Simulation summary

Compound; Symmetry; Method; Formation energy [eV per atom]
CaYZn4; Imm2, #44; r²SCAN; -0.4
KNaMnAs2O6; P21; r²SCAN+U; -1.8